Compound	Space group	System	Theory	Remark	Result
gaseous ScO(OH)	-	name: hydroxooxoscandium	B2GP-PLYP-D3(BJ)//ωB97X-D3(BJ)	not checked against measurements	vertical ionization energy 9.72 eV; adiabatic ionization energy 8.94 eV; vertical electron affinity 0.89 eV; adiabatic electron affinity 1.02 eV; anion vertical detachment energy 1.05 eV
beta-Si3N4	P6_3/m	Ir_i center, overall spin moment 0 μB when the defect charge is +3, 1 μB when it is +2	DD-r2SCAN + one-dimensional multiphonon theory with HSE06 coupling	the carrier changes its orbital on the way; the repulsion is overstated; such values missed their lab check badly, and real capture can be far faster	direct multiphonon capture cross-section at 300 K (hole capture at charge +2) 1.1e-23 cm²
the aqueous reaction HF + H14Si9 (SMILES [SiH2]1[SiH]2[SiH2][SiH]3[SiH2][SiH]1[SiH2][SiH]3[SiH2]2) → H15FSi9 (SMILES F[SiH]1[SiH2][SiH]2[SiH2][SiH]([SiH3])[SiH2][SiH]1[SiH2]2)	-	undissociated molecules at 1 mol/L in pure water, no explicit solvent	ωB97M-V/SMD//B3LYP-D4	checked against only a few measurements; the continuum hydrates HF too weakly	Gibbs energy of reaction at 25 °C -68.8 kJ/mol; electronic energy of reaction -97.0 kJ/mol
clean Cu2O(111) surface	-	surface Cu atom (bonded to 2 O; 0.7 Å below the surface's top heavy atom; one of 12 alike)	PBEsol ΔSCF on r2SCAN+rVV10 geometries	its lab check passed, but had no case like this; another termination may be more stable; the surface is metastable, as it has a lower form; less sure, as electrons probably drifted into a level that the hole pulls down; less sure for a transition metal in a compound	core-level Cu 2p3/2 binding-energy shift (relative to the substrate's own line) 0.28 eV
gaseous AlF3(py)⁻	-	doublet, anion of: trifluoro(pyridine)aluminium	ωB97X-D3(BJ)	-	Al-F distance (center to ligand) 1.692 Å; Al-N distance 1.873 Å; smallest F-Al-F angle 109 degrees; largest F-Al-F angle 113 degrees; smallest F-Al-N angle 107 degrees; largest F-Al-N angle 111 degrees
L12 Ni3Si	-	-	rev-vdW-DF2	not checked against measurements	harmonic free energy of formation at 200 °C -0.452 eV/atom; harmonic free energy of formation at 300 °C -0.453 eV/atom; harmonic free energy of formation at 400 °C -0.454 eV/atom
clean bixbyite Y2O3(111) surface	-	Mo atom (in ClMoO2; bonded to 2 O and Cl, and to 2 O of the surface) of reacted MoO2Cl2 (split into ClMoO2 (on O and Y) and Cl (on Y)), adsorbate coverage of 0.52 per nm²	r2SCAN+rVV10	other products may be lower	shortest bond length Mo-O 1.68 Å; longest bond length Mo-O 1.76 Å; bond length Mo-Cl 2.45 Å; shortest bond length Mo-O (to the surface) 1.96 Å; longest bond length Mo-O (to the surface) 2.00 Å; height above the adsorbate-free surface's top heavy atom 1.2 Å
singly charged CH3S anion in the aqueous phase	-	singlet; ligand, in any protonation state: methanethiolate	ωB97M-V/SMD//B3LYP-D4 with no outer waters	-	HOMO energy -6.916 eV; LUMO energy (may be a diffuse state) 1.245 eV; continuum solvation energy -248.8 kJ/mol; dipole moment (about the center of mass) 3.99 D
amorphous SiOCN with 11% H (modelled as Si40O40N18C10H14)	-	one H2O molecule, at one cell's lowest site, centred 1.99 Å from the nearest atom of the undisturbed glass, closest contact H to N 1.83 Å, at rest	r2SCAN+rVV10	the glass is a bond-switching model; for the intact gas, which may also react with the glass	harmonic wavenumber of the guest with the glass held still (7th highest mode) 200 cm-1; harmonic wavenumber of the guest with the glass held still (8th highest mode) 150 cm-1; harmonic wavenumber of the guest with the glass held still (9th highest mode) 130 cm-1
MoOCl2 adspecies on the Si termination of tetragonal MoSi2(112)	-	-	r2SCAN+rVV10//rev-vdW-DF2	the same calculation in rev-vdW-DF2 missed its lab check on binding energies; some starts fell apart, so it may be short-lived	harmonic free energy of adsorption at 10 Pa (200 °C) -2.82 eV; harmonic free energy of adsorption at 10 Pa (300 °C) -2.52 eV; harmonic free energy of adsorption at 10 Pa (400 °C) -2.22 eV
cubic Ir	Fm-3m	N bound to a monovacancy, N coordination: 3 Ir, incl. E_f(vacancy), N source: NH3, H2 released	PBEsol on rescaled r2SCAN geometries	not checked against measurements	solution energy (without zero-point energy) 4.91 eV; solution energy (with zero-point energy from r2SCAN) 4.50 eV
isolated neutral Co–Br atom pair	-	lowest-energy state found, classical scattering from the repulsive branch, Co incident on Br at rest, as a function of laboratory energy	scalar-relativistic r2SCAN	not checked against measurements	nuclear stopping cross section (at 174 eV) 311 eV Å²; nuclear stopping cross section (at 521 eV) 594 eV Å²; nuclear stopping cross section (at 1738 eV) 1090 eV Å²; nuclear stopping cross section (at 5213 eV) 1650 eV Å²
bare Ru(0001) surface	-	reaction HfCp(NMe2)3 → C11H22HfN3* + H* (by C-H scission; HfCp(NMe2)3 = (cyclopentadienyl)tris(dimethylamido)hafnium) at a full inhibitor layer of butylamine (bound by BuNH2 → C4H10N* + ½ H2; 2.5 per nm²), cell footprint 1.57 nm², gas pressure set to 10 Pa	transition-state theory on rev-vdW-DF2//r2SCAN+rVV10	not checked against measurements; assumes that the H is carried off; the inhibitors move aside, over an unknown barrier; with estimated vibrations	log10 of the net rate per site in s⁻¹, ignoring competing reactions (150 °C) -12.7; log10 of the net rate per site in s⁻¹, ignoring competing reactions (250 °C) -11.6; log10 of the net rate per site in s⁻¹, ignoring competing reactions (350 °C) -10.9
*CH3O → *CH3 + *O on the Al/Co-terminated CoAl(110) facet	-	-	optB88-vdW//rev-vdW-DF2	not checked against measurements	reaction energy (each species adsorbed separately) -0.61 eV
appearance of O⁺ from gaseous SO2F2 under electron impact (co-products: SOF2 + 2 e⁻)	-	-	CCSD(T)//ωB97X-D3(BJ)	not checked against measurements	thermochemical threshold energy at 0 K 17.67 eV
low-density amorphous InGaZnO4 (5.53 g/cm³)	-	O atom (bonded to 2 Ga and 1 Zn; 3.51 Å from the defect) at interstitial H (charge -1; as H on metal; nearest metals In at 1.9 Å, In at 2.0 Å, Zn at 2.2 Å, Ga at 3.2 Å and Zn at 3.3 Å)	r²SCAN	not checked against measurements; a learned potential made the glass; usually not the lowest form at this charge; without the cell's charged background, about 0.2 eV higher per unit of positive charge; with the core hole its sign may differ	initial-state O 1s binding-energy shift (relative to its element's mean in the defect-free film) 0.40 eV; initial-state O 1s binding-energy shift (relative to the same atom without the defect) -0.03 eV
gaseous Ta(OH)2⁻	-	anion of: dihydroxotantalum	ωB97M-V//ωB97X-D3(BJ)	-	ground-state spin multiplicity 3
hydroxylated (-111) face of monoclinic-phase HfO2 bearing 2.3 terminal and 2.3 bridging OH groups per square nanometer	-	intact adsorbed HBr, adsorbate coverage of 0.76 per nm²	r2SCAN on r2SCAN+rVV10 geometries	at best metastable, as a reacted form is lower	shift of the vacuum level by the adsorbate (relative to the adsorbate-free surface) 0.14 eV
Sn adatom on free-standing N-doped monovacancy graphene, with the 3 atoms around the C vacancy replaced by N	-	-	HSE06+rVV10 on r2SCAN+rVV10 geometries	not checked against measurements	barrier to pass through the sheet from where it lands 5.52 eV
rock salt AlN with Zn on 16.7% of the cation sites and Hf on 16.7% of the cation sites	-	stress-free, one quasi-random Al32Zn8Hf8N48 cell	r2SCAN+rVV10	-	mean Bader charge of Al 2.53 e; mean Bader charge of Hf 2.40 e; mean Bader charge of Zn 1.18 e; mean Bader charge of N -2.28 e
amorphous Al2O3 with 7.2 OH per nm²	-	Si atom (bonded to C and 3 Cl, and to O of the surface) of intact adsorbed Si(nPr)Cl3, coverage 0.90 per nm²	r2SCAN on r2SCAN+rVV10 geometries	one small patch, and a learned potential made the glass; the surface is metastable, as it has a lower form; at best metastable, as a reacted form is lower; a bond of the surface opens	Bader charge of Si (ground state) 2.86 e; Bader charge of Si (with the core hole, counting its charge) 2.13 e; adsorbate's gain of Bader electrons with the core hole (which overstates the charge transfer) 0.22
the gas-phase ion-pair formation e⁻ + P(CF3)2 → P(CF3)⁺ (rearranged) + CF3⁻ + e⁻	-	-	r2SCAN-D4//ωB97X-D3(BJ)	not checked against measurements	thermochemical threshold energy at 0 K 9.24 eV
zincblende Si0.5Ge0.5	F-43m	Na_i center, ordered alloy, at the energy minimum of the migration path	HSE06	not checked against measurements	isotropic principal value of the elastic dipole (positive if it expands the crystal) (charge +1, Fermi level at the valence band top) 8.5 eV
hexagonal 2H-MoSe2 (P63/mmc) with Se sites 2.08% occupied by As (6.7×10²⁰ dopants/cm³)	-	layered crystal in bulk form, neutral dopant superlattice, r2SCAN+rVV10 cell parameters of the undoped host, SOC excluded	r2SCAN on r2SCAN+rVV10 geometries	the same calculation in HSE06 missed its lab check; the sampled k-points may miss some valleys	optical effective mass of the holes 1.04 m_e; unscreened plasma energy 0.943 eV